crystal, case, method, remark, initial-state part of the Mo 3d shift (relative to the mean line inside the monolayer MoS2 without the defect) [eV], final-state (screening) part of the Mo 3d shift (relative to the mean line inside the monolayer MoS2 without the defect) [eV]
1L MoS2 covered by amorphous Al2O3, Mo atom (bonded to 5 S at 2.37 to 2.39 Å; 2.4 Å from the defect's centre; 2.9 Å into the monolayer MoS2 from the other interface) at an S vacancy (charge -2; spin moment 2 μB; 1.6 Å into the monolayer MoS2 from the interface) in a stack, PBEsol ΔSCF on HSE06+D3(BJ) geometries, atoms' shifts narrowly missed their lab check; one small model of the interface, -1.45, -0.07